## SrThAsN [F-43m, #216]
r2SCAN+rVV10 results
volume: 24 Å3/atom

## Mg4InGa3Sb4Se4 [P3m1, #156]
r2SCAN+rVV10 results
volume: 28 Å3/atom

## Lu5Zr2TiN8 [C2/m]
PBEsol results
volume: 12 Å3/atom

## ZnIn2GeN4 [I-42m, #121]
r2SCAN results
volume: 13 Å3/atom

## HfTa3SiB3O16 [P-4m2, #115]
HSE06 results
volume: 9 Å3/atom

## LiYCd2Te4 [P3m1]
r2SCAN+rVV10 results
volume: 33 Å3/atom

## K6MnZrTiO4F8 [C2/m, #12]
r2SCAN+rVV10 results
volume: 15 Å3/atom

## CsHTe [P4/nmm, #129]
HSE06 results
volume: 36 Å3/atom

## InAl4N5 [Cmc2_1, #36]
r2SCAN+rVV10 results
volume: 11 Å3/atom

## Ac3C4 [Cmmm, #65]
r2SCAN results
volume: 20 Å3/atom

## Be2AlF7 [C2, #5]
r2SCAN results
volume: 10 Å3/atom

## Si8BC6N [Pm, #6], NSP calculation
r2SCAN results
volume: 10 Å3/atom

## Al4Si4C7 [R-3m, #166]
r2SCAN results
volume: 11 Å3/atom

## ScWB3 [Cmcm, #63]
r2SCAN results
volume: 10 Å3/atom

## Be9O6N2 [P6_3/mmc, #194]
r2SCAN results
volume: 7 Å3/atom

## ScZr3MoTc7 [Pmm2]
r2SCAN results
volume: 16 Å3/atom